Simulation summary

formula, symmetry, functional, volume [Å³ per atom]
LuAlO3, #161, AM05, 10.0